According to LDA, the Mg4SSe3(11-20) surface (space group P-6m2) (6.7 Å film) has an ionization energy of 5.72 eV. At the PBE level, the (110) surface of rock-salt SnSb (space group Fm-3m) (8.6 Å film) shows a density of states within about 0.2 eV of the Fermi level of 0.586 states/eV per atom.